{"formula": "AlZn2CuSe4", "sg": "I-42m, tetragonal", "xc": "r²SCAN", "bulk modulus [GPa]": 68}
{"formula": "Al2Y2Si2As", "sg": "R-3m, rhombohedral", "xc": "r²SCAN+rVV10", "bulk modulus [GPa]": 86}
{"formula": "Sn4InTi3Cs", "sg": "P6/mmm, hexagonal", "xc": "r²SCAN+rVV10", "bulk modulus [GPa]": 66}
{"formula": "Ta8AsS", "sg": "C2/m, monoclinic", "xc": "r²SCAN", "bulk modulus [GPa]": 166}